DFT-PBEsol predicts that a (11-20)-oriented CuPt-ordered In0.5Ga0.5Sb surface in R3m, No. 160 (film thickness 8.9 Å) has an average nearest-neighbor distance of 2.687 Å, a height difference between the highest and lowest nuclei in the film of 7.642 Å and a shortest interatomic contact of 2.634 Å.